Simulation summary

We ran HISS on one added water molecule (whole or as two hydroxyls) in amorphous InGaZnO4 (at a site beside a void where it rests at charge 0 as two hydroxyls, with O bonded to Zn at 1.92 Å, In at 2.11 Å, Zn at 2.24 Å, and O bonded to Ga at 1.96 Å, Zn at 2.17 Å, Ga at 2.20 Å) (remark: a learned potential made the glass; not checked against measurements, and a related check on crystals missed; one site in one model) and found that its energy of the hydroxyl pair with respect to the undissociated molecule is -0.77 eV.